First-principles data

Crystal & Space group & System & Method & Remark & Result \\
\hline
Sr:ZrO$_2$ in the antipolar Pbca phase, 3.12 cation% Sr, with compensating V_O on 1.56% of O sites & - & clamped to the polar phase's (001) plane at +1% biaxial strain, in its own lowest orientation, one quasi-random Zr31SrO63 cell & r²SCAN+rVV10 & - & average Bader charge per Sr atom 1.60 e; average Bader charge per Zr atom 2.69 e; average Bader charge per O atom -1.35 e \\
the gas-phase protolysis SiBr4 + CH3OH → SiBr3OCH3 + HBr & - & - & transition-state theory with Eckart tunneling on r²SCAN-D4//ωB97X-D3(BJ) & the same calculation in ωB97M-V missed its lab check on rates & log10 of the high-pressure-limit rate constant (cm³ molecule⁻¹ s⁻¹) at 100 °C -21.8; log10 of the high-pressure-limit rate constant (cm³ molecule⁻¹ s⁻¹) at 200 °C -20.2; log10 of the high-pressure-limit rate constant (cm³ molecule⁻¹ s⁻¹) at 300 °C -19.1; log10 of the high-pressure-limit rate constant (cm³ molecule⁻¹ s⁻¹) at 400 °C -18.3 \\
reaction TiCpCl3* → TiCpCl2* + Cl* on Si-terminated TiSi(210) (axes b < c < a) & - & - & optB88-vdW//rev-vdW-DF2 & this method puts whole depositions too far uphill & reaction energy at infinite separation of the adsorbed species -0.45 eV \\
Lu-doped wurtzite GaN with Lu on 16.7% of cation sites & - & stress-free, one quasi-random Ga40Lu8N48 cell, single domain & r²SCAN+rVV10 & - & frozen-ion piezoelectric stress coefficient e33 -0.85 C m⁻²; ion-relaxation contribution to e33 2.11 C m⁻²; clamped-ion C33 401 GPa \\
Zn-decorated Σ9 (114)[1$\bar{1}$0] symmetric tilt grain boundary in bcc Mo & - & substituting for Mo, 1.19 solute atoms per nm² & r²SCAN + Landauer transport & this method missed its lab check on pure metals' clean boundaries; may not be converged & additional specific resistance due to the solute -0.029 fΩ m²; specific resistance (resistance × area) 0.861 fΩ m²; mean reflection coefficient for electrons 51.4 %; Landauer G/A 0.5971 ×10¹⁵ S/m² \\
the reaction CHC(O)CHCCHC* → CCHCCHCO* + CH* on Ru(0001) & - & - & harmonic transition-state theory on RPBE//rev-vdW-DF2 & - & log₁₀ of the forward rate constant k$_f$ (s⁻¹) at 200 °C 12.9; log₁₀ of the forward rate constant k$_f$ (s⁻¹) at 300 °C 13.0; log₁₀ of the forward rate constant k$_f$ (s⁻¹) at 400 °C 13.1; log10(k$_{rev}$/s⁻¹) at 300 °C, per site at unit coverages 5.1 \\
bare CoSi2(111), ending in a Si-Co-Si trilayer & - & W atom (in C5O5W; bonded to 5 C, and to 2 Si and Co of the surface) of reacted W(CO)6 (split into C5O5W (on Co and Si) and CO (on Co)), coverage 0.91 per nm² & r²SCAN on r²SCAN+rVV10 geometries & other products may be lower & atoms-in-molecules (AIM) charge on W in the ground state 1.43 e; Q$_{Bader}$ of W (final state, incl. core-hole charge) 1.10 e; extra electrons in the adsorbate's Bader volumes with the core hole relative to the ground state (overestimate of charge transfer) 0.83 \\
isolated neutral Ga–W atom pair & - & lowest electronic state found, relative to the separate atoms & scalar-relativistic Hartree-Fock & not checked against measurements & potential energy of interaction with the atoms 0.35 Å apart 7994.5 eV; potential energy of interaction with the atoms 0.4 Å apart 5402.7 eV; potential energy of interaction with the atoms 0.45 Å apart 3786.7 eV; potential energy of interaction with the atoms 0.5 Å apart 2723.0 eV; potential energy of interaction with the atoms 0.6 Å apart 1448.5 eV; potential energy of interaction with the atoms 0.7 Å apart 789.4 eV \\
tetragonal (P42/nmc) HfO2 with Ba on 3.12% of the cation sites and compensating vacancies on 1.56% of the O sites & - & clamped to the polar phase's (111) plane at -1% biaxial strain, in its own lowest orientation, one quasi-random Hf31BaO63 cell & PBEsol & not checked against measurements; the tetragonal cell is distorted, and is tetragonal only on average & smallest pseudocubic lattice constant 5.075 Å; intermediate axis length of the pseudocubic unit cell 5.082 Å; max(a$_{pc}$, b$_{pc}$, c$_{pc}$) 5.101 Å \\
amorphous ternary oxide containing indium and gallium in a mole ratio of 3 to 1 & - & O atom (bonded to 4 In; to 3 In without the defect; 3.21 Å from the defect) at an O vacancy holding one H (charge +1; as H on metal; the missing O was bonded to 3 In and 1 Ga; nearest metals In at 2.1 Å, In at 2.4 Å, In at 2.5 Å, Ga at 3.2 Å and Ga at 3.4 Å) & LAK on r²SCAN geometries & such values missed their lab check; a learned potential made the glass; includes a lasting rearrangement of the glass & oxygen-17 quadrupolar coupling C_Q -2.81 MHz \\
CH$_3$NCH adsorbed on the W (110) facet & - & - & r²SCAN+rVV10//rev-vdW-DF2 & the same calculation in rev-vdW-DF2 missed its lab check & formation energy taking CH$_4$(g), NH$_3$(g) and H$_2$(g) as reference states 0.30 eV \\
gaseous RhH2F & - & name: fluorodihydridorhodium & ωB97M-V//ωB97X-D3(BJ) & not checked against measurements; a species has a lower, rearranged form & vertical IE 10.07 eV; vertical electron affinity 0.96 eV; adiabatic electron affinity 2.21 eV \\
clean silicon (001) surface with a 2×1 reconstruction & - & reaction SiH4(g) → SiH3* + H* (dissociative adsorption; SiH3 goes to the Sb atom and H to the Si atom) at the two atoms of one dimer (bare Si and bare Sb), 2.36 nm² cell & r²SCAN+rVV10 & - & ΔZPE_ads before reaction 0.02 eV \\
rutile cell of 8 TiO$_2$ formula units with 2 Ti replaced with Sc and 1 O atom removed & - & lowest arrangement found, (110) film clamped to the lattice of SnO2, space group Cm & r²SCAN+rVV10 & not checked against measurements; for one orientation of the dopants & ΔE$_{strain}$ relative to the unstrained structure 120.7 meV per formula unit; avg. in-plane stress (tensile +, compressive −) 13.6 GPa; in-plane lattice-mismatch strain via basal parameter a (negative if compressive) 2.37 %; in-plane epitaxial strain applied through c (positive for tension) 4.79 % \\
iridium & Fm$\bar{3}$m, no. 225 & free-standing (100) slab, 0.19 nm thick,, 1 atomic layer & RPBE on rescaled r²SCAN geometries & the relaxation wasn't fully converged; functionals differ widely on its moments & max. site magnetic moment 1.49 Bohr magnetons; net magnetic moment per 1-atom cell (sum of atomic moments) 1.49 Bohr magnetons \\
surface reaction SiH_ads → H_ads + Si_ads on the Si termination of IrSi(011) (unit cell with b < a < c) & - & - & rev-vdW-DF2 & not checked against measurements & reaction energy at infinite separation of the adsorbed species -0.13 eV \\
pristine Pt(111) & - & Hf atom (in Cl3Hf; bonded to 3 Cl, and to 3 Pt of the surface) of the adsorbed product of the step HfCl4 → HfCl3* + Cl*, coverage 0.94 per nm² & RPBE ΔSCF on r²SCAN+rVV10 geometries & not checked against measurements; the program warned about the relaxation's electronic state; the product may have lower forms; less sure for a transition metal in a compound & Hf 4f7/2 binding energy shift relative to Hf bonded to 4 Cl in gas-phase HfCl$_4$, with the work function of the adsorbate-free surface added -2.89 eV \\
the gas-phase dissociative electron attachment e⁻ + ZnHBr → ZnBr + H⁻ & - & - & ωB97M-V//ωB97X-D3(BJ) & not checked against measurements & thermodynamic energy threshold E$_{thr}$ at 0 K 2.60 eV \\
elemental silicon-I & - & interstitial Ru, in its lowest form at each charge & HSE06 & the spin is unsure & relaxation volume for q = +1, E$_F$ at the VBM 2.5 Å³; relaxation volume at charge +1, Fermi level at the bottom of the conduction band -0.3 Å³; minimum dE_f/dε over defect orientations for biaxial tensile strain in the (001) plane, q = +1, E$_F$ at the VBM -40 meV/%; max. slope of formation energy vs. (001) biaxial tensile strain across orientational variants of the defect, q = +1, E$_F$ = VBM 21 meV/%; strain derivative of the defect formation energy for uniaxial stress along [110] (tensile strain positive), charge state +1, E$_F$ at the VBM, minimum over defect orientations -19 meV/%; maximum strain derivative of the defect formation energy over orientations, uniaxial tension along [110], charge state +1, Fermi level at the VBM 10 meV/% \\
a-SiC:H (42 at.% H, Si$_{40}$C$_{44}$H$_{60}$) & - & reaction Si-C + H2 → Si-H + H-C of one molecule with one Si-C bond, at one 1.94 Å bond picked for a low transition state, with the attacked Si bonded to 3 C and 1 Si, and the leaving C to 1 H and 3 Si at angles of 105°, 111° and 112° to the bond, with the molecule beside it, before it reacts & r²SCAN+rVV10 & the glass is a bond-switching model & Si–C distance (attacked atom to leaving atom) 1.94 Å; Si–H distance (attacked atom to the molecule's attacking atom) 2.39 Å; distance between the attacking H of the molecule and the transferred H 0.74 Å; C···H distance (leaving atom to transferred atom) 3.21 Å \\
amorphous In-Ga-Zn oxide (In:Ga:Zn = 10:1:1) & - & O atom (neighbours Ga at 1.88 Å (which has 5 O), In at 2.18 Å (5 O), In at 2.31 Å (7 O); 2.91 Å from the defect) at an O vacancy holding two H (charge 0; as two H on metals; the missing O was bonded to 3 In and 1 Zn; nearest metals In at 2.1 Å, In at 2.2 Å, Zn at 2.3 Å, In at 3.1 Å and In at 3.2 Å) & LAK on r²SCAN geometries & such values missed their lab check; a learned potential made the glass & oxygen-17 quadrupolar coupling C_Q 3.66 MHz; electric field gradient asymmetry parameter 0.24 \\
otherwise clean GaN(10$\bar{1}$0) surface & - & reaction CH3* + H* → CH4(g) (recombinative desorption) at two top atoms that surface each other across a trough (Ga-CH3 and N-H), 1.32 nm² cell & r²SCAN+rVV10 & - & transition-state interatomic distance of the C–H bond made in the reaction 1.35 Å; R(Ga-C) in the transition-state geometry, bond broken 2.22 Å; R(N-H) in the transition-state geometry, bond broken 1.41 Å; ν$_i$(TS), lower bound 1300 1/cm \\
rocksalt magnesium monoxide & - & substitutional P on the O site, charge 0, spin 1/2, about D3d symmetry, nucleus: O with 6 Mg at 2.09 to 2.10 Å, 5.95 Å from the atom with the most spin, mean of 6 alike & r²SCAN on HSE06 geometries & in a test radical the isotropic part was over 25% off the all-electron value & a$_{iso}$(¹⁷O) -0.79 MHz; b(¹⁷O) in A∥ = a + 2b -0.39 MHz \\
Cu self-diffusion along the Σ13 (320)[001] symmetric tilt grain boundary in fcc Cu & - & - & r2SCAN & this method missed its lab check; may depend on the cell's width & vacancy migration barrier along [2$\bar{3}$0] (Cu vacancy) 0.58 eV; energy barrier for migration of copper self-interstitials parallel to [2$\bar{3}$0] 1.25 eV \\